NaCeCl4 in P-1, No. 2 / r2SCAN+U / magnetic moment per atom 0.17 μB per atom
Sr2Cu3O2Se2 in I4/mmm, No. 139 / r²SCAN / magnetic moment per atom 0.00 μB per atom